Simulation summary

Crystal, Symmetry, Case, Method, Remark, Result
MgZnIn2, R-3m, -, LDA, doubtful, average Fermi velocity 11.01 10⁵ m/s
GaBN2, P-6m2, under 1 GPa pressure, PET-MAD-S 1.6+D3(BJ) (machine-learned potential), -, V/N 12.2 Å³ per atom